Calculated properties

DFT-r2SCAN run on tetragonal AgCeAsO (P4/nmm) finished: plasma energy ħω_p = 0.61 eV, Fermi-surface rms average of v_F = 1.33 ×10⁵ m/s, product of electrical resistivity ρ and carrier mean free path λ = 265 ×10⁻¹⁶ Ω m², smallest principal plasma frequency = 0.47 eV, largest principal plasma frequency = 0.67 eV, ρλ product along the best axis = 236 ×10⁻¹⁶ Ω m²
DFT-r2SCAN run on hexagonal Sn2In3CoCa3 (P-62m) finished: plasma energy ħω_p = 2.84 eV, Fermi-surface rms average of v_F = 5.89 ×10⁵ m/s, product of electrical resistivity ρ and carrier mean free path λ = 39.4 ×10⁻¹⁶ Ω m², smallest principal plasma frequency = 0.68 eV, largest principal plasma frequency = 4.82 eV, ρλ product along the best axis = 14.0 ×10⁻¹⁶ Ω m²
DFT-r2SCAN run on monoclinic Co3Fe2 (C2/m) finished: plasma energy ħω_p = 7.21 eV, Fermi-surface rms average of v_F = 6.20 ×10⁵ m/s, product of electrical resistivity ρ and carrier mean free path λ = 7.52 ×10⁻¹⁶ Ω m², smallest principal plasma frequency = 7.09 eV, largest principal plasma frequency = 7.31 eV, ρλ product along the best axis = 7.20 ×10⁻¹⁶ Ω m²
DFT-r2SCAN run on Sr3Rh2Ga9 (Immm) finished: plasma energy ħω_p = 3.33 eV, Fermi-surface rms average of v_F = 4.98 ×10⁵ m/s, product of electrical resistivity ρ and carrier mean free path λ = 24.0 ×10⁻¹⁶ Ω m², smallest principal plasma frequency = 2.36 eV, largest principal plasma frequency = 4.12 eV, ρλ product along the best axis = 16.3 ×10⁻¹⁶ Ω m²
DFT-r2SCAN run on orthorhombic Ga2Pt5Sr (Immm) finished: plasma energy ħω_p = 4.59 eV, Fermi-surface rms average of v_F = 6.79 ×10⁵ m/s, product of electrical resistivity ρ and carrier mean free path λ = 17.0 ×10⁻¹⁶ Ω m², smallest principal plasma frequency = 3.58 eV, largest principal plasma frequency = 5.23 eV, ρλ product along the best axis = 13.5 ×10⁻¹⁶ Ω m²
DFT-r2SCAN run on tetragonal Al8Fe4Ti (I4/mmm) finished: plasma energy ħω_p = 3.53 eV, Fermi-surface rms average of v_F = 4.11 ×10⁵ m/s, product of electrical resistivity ρ and carrier mean free path λ = 18.4 ×10⁻¹⁶ Ω m², smallest principal plasma frequency = 2.71 eV, largest principal plasma frequency = 3.88 eV, ρλ product along the best axis = 15.4 ×10⁻¹⁶ Ω m²
DFT-r2SCAN run on orthorhombic Cu4Ca3 (Cmcm) finished: plasma energy ħω_p = 3.72 eV, Fermi-surface rms average of v_F = 4.56 ×10⁵ m/s, product of electrical resistivity ρ and carrier mean free path λ = 17.6 ×10⁻¹⁶ Ω m², smallest principal plasma frequency = 2.79 eV, largest principal plasma frequency = 4.26 eV, ρλ product along the best axis = 14.2 ×10⁻¹⁶ Ω m²
DFT-r2SCAN run on tetragonal SnCuV2 (P4/mmm) finished: plasma energy ħω_p = 3.75 eV, Fermi-surface rms average of v_F = 4.66 ×10⁵ m/s, product of electrical resistivity ρ and carrier mean free path λ = 17.2 ×10⁻¹⁶ Ω m², smallest principal plasma frequency = 3.48 eV, largest principal plasma frequency = 4.25 eV, ρλ product along the best axis = 13.5 ×10⁻¹⁶ Ω m²
DFT-r2SCAN run on monoclinic Pd5Te (C2/m) finished: plasma energy ħω_p = 3.41 eV, Fermi-surface rms average of v_F = 3.70 ×10⁵ m/s, product of electrical resistivity ρ and carrier mean free path λ = 16.9 ×10⁻¹⁶ Ω m², smallest principal plasma frequency = 2.85 eV, largest principal plasma frequency = 3.81 eV, ρλ product along the best axis = 13.9 ×10⁻¹⁶ Ω m²
DFT-r2SCAN run on Ca2Cu4AuGe3 (P-4m2) finished: plasma energy ħω_p = 5.12 eV, Fermi-surface rms average of v_F = 6.98 ×10⁵ m/s, product of electrical resistivity ρ and carrier mean free path λ = 13.8 ×10⁻¹⁶ Ω m², smallest principal plasma frequency = 3.73 eV, largest principal plasma frequency = 5.69 eV, ρλ product along the best axis = 11.5 ×10⁻¹⁶ Ω m²
r2SCAN+rVV10 run on tetragonal SnLa5Te4 (I4/m) finished: plasma energy ħω_p = 3.74 eV, Fermi-surface rms average of v_F = 5.95 ×10⁵ m/s, product of electrical resistivity ρ and carrier mean free path λ = 21.9 ×10⁻¹⁶ Ω m², smallest principal plasma frequency = 3.58 eV, largest principal plasma frequency = 4.03 eV, ρλ product along the best axis = 18.8 ×10⁻¹⁶ Ω m²
DFT-r2SCAN run on Zr3Zn2O (P4132) finished: plasma energy ħω_p = 2.35 eV, Fermi-surface rms average of v_F = 2.25 ×10⁵ m/s, product of electrical resistivity ρ and carrier mean free path λ = 21.1 ×10⁻¹⁶ Ω m², degree of spin polarization of the current = 23 %
DFT-r2SCAN run on orthorhombic Cr5WV6 (Cmmm) finished: plasma energy ħω_p = 5.33 eV, Fermi-surface rms average of v_F = 3.68 ×10⁵ m/s, product of electrical resistivity ρ and carrier mean free path λ = 7.05 ×10⁻¹⁶ Ω m², smallest principal plasma frequency = 4.83 eV, largest principal plasma frequency = 6.15 eV, ρλ product along the best axis = 5.37 ×10⁻¹⁶ Ω m²
DFT-r2SCAN run on monoclinic PtRh3B2 (Pm) finished: plasma energy ħω_p = 4.43 eV, Fermi-surface rms average of v_F = 3.91 ×10⁵ m/s, product of electrical resistivity ρ and carrier mean free path λ = 10.8 ×10⁻¹⁶ Ω m², smallest principal plasma frequency = 3.75 eV, largest principal plasma frequency = 5.35 eV, ρλ product along the best axis = 8.20 ×10⁻¹⁶ Ω m²
DFT-r2SCAN run on tetragonal Ni4MgCa2As3 (P-4m2) finished: plasma energy ħω_p = 3.82 eV, Fermi-surface rms average of v_F = 4.07 ×10⁵ m/s, product of electrical resistivity ρ and carrier mean free path λ = 14.2 ×10⁻¹⁶ Ω m², smallest principal plasma frequency = 3.81 eV, largest principal plasma frequency = 3.83 eV, ρλ product along the best axis = 13.4 ×10⁻¹⁶ Ω m²
DFT-r2SCAN run on rhombohedral Sn5Ni5NbTi4 (R3m) finished: plasma energy ħω_p = 1.68 eV, Fermi-surface rms average of v_F = 2.48 ×10⁵ m/s, product of electrical resistivity ρ and carrier mean free path λ = 43.9 ×10⁻¹⁶ Ω m², smallest principal plasma frequency = 1.03 eV, largest principal plasma frequency = 1.92 eV, ρλ product along the best axis = 33.8 ×10⁻¹⁶ Ω m²
DFT-r2SCAN run on orthorhombic Pt5Mg3 (Cmmm) finished: plasma energy ħω_p = 4.97 eV, Fermi-surface rms average of v_F = 5.43 ×10⁵ m/s, product of electrical resistivity ρ and carrier mean free path λ = 11.8 ×10⁻¹⁶ Ω m², smallest principal plasma frequency = 4.61 eV, largest principal plasma frequency = 5.36 eV, ρλ product along the best axis = 9.90 ×10⁻¹⁶ Ω m²
DFT-r2SCAN run on monoclinic Mo2Nb6Hf (C2/m) finished: plasma energy ħω_p = 5.48 eV, Fermi-surface rms average of v_F = 4.33 ×10⁵ m/s, product of electrical resistivity ρ and carrier mean free path λ = 7.72 ×10⁻¹⁶ Ω m², smallest principal plasma frequency = 4.67 eV, largest principal plasma frequency = 6.73 eV, ρλ product along the best axis = 5.03 ×10⁻¹⁶ Ω m²
DFT-r2SCAN run on orthorhombic InCu (Cmcm) finished: plasma energy ħω_p = 8.53 eV, Fermi-surface rms average of v_F = 12.5 ×10⁵ m/s, product of electrical resistivity ρ and carrier mean free path λ = 8.75 ×10⁻¹⁶ Ω m², smallest principal plasma frequency = 8.05 eV, largest principal plasma frequency = 8.82 eV, ρλ product along the best axis = 8.13 ×10⁻¹⁶ Ω m²
DFT-r2SCAN run on tetragonal Sn3Au11Pd10 (P4mm) finished: plasma energy ħω_p = 3.16 eV, Fermi-surface rms average of v_F = 5.40 ×10⁵ m/s, product of electrical resistivity ρ and carrier mean free path λ = 28.8 ×10⁻¹⁶ Ω m², smallest principal plasma frequency = 1.96 eV, largest principal plasma frequency = 3.61 eV, ρλ product along the best axis = 22.6 ×10⁻¹⁶ Ω m²
DFT-r2SCAN run on monoclinic Sn2Ir2Ba2B (C2/m) finished: plasma energy ħω_p = 2.57 eV, Fermi-surface rms average of v_F = 4.27 ×10⁵ m/s, product of electrical resistivity ρ and carrier mean free path λ = 33.5 ×10⁻¹⁶ Ω m², smallest principal plasma frequency = 1.58 eV, largest principal plasma frequency = 3.57 eV, ρλ product along the best axis = 18.3 ×10⁻¹⁶ Ω m²
DFT-r2SCAN run on cubic IrMnMoSi (F-43m) finished: plasma energy ħω_p = 2.88 eV, Fermi-surface rms average of v_F = 4.01 ×10⁵ m/s, product of electrical resistivity ρ and carrier mean free path λ = 25.0 ×10⁻¹⁶ Ω m², degree of spin polarization of the current = 56 %
r2SCAN+rVV10 run on rhombohedral Y3CaSr3Se8 (R-3m) finished: plasma energy ħω_p = 2.41 eV, Fermi-surface rms average of v_F = 5.35 ×10⁵ m/s, product of electrical resistivity ρ and carrier mean free path λ = 45.6 ×10⁻¹⁶ Ω m², smallest principal plasma frequency = 2.32 eV, largest principal plasma frequency = 2.45 eV, ρλ product along the best axis = 44.5 ×10⁻¹⁶ Ω m²
DFT-r2SCAN run on Ca2RuAgN (P4/mmm) finished: plasma energy ħω_p = 4.81 eV, Fermi-surface rms average of v_F = 6.62 ×10⁵ m/s, product of electrical resistivity ρ and carrier mean free path λ = 14.6 ×10⁻¹⁶ Ω m², smallest principal plasma frequency = 2.84 eV, largest principal plasma frequency = 7.29 eV, ρλ product along the best axis = 6.52 ×10⁻¹⁶ Ω m²